Q: What does LAK give for Ba2I2MgSe2 (I4/mmm, tetragonal)?
A: The electron effective mass is 0.44 m0.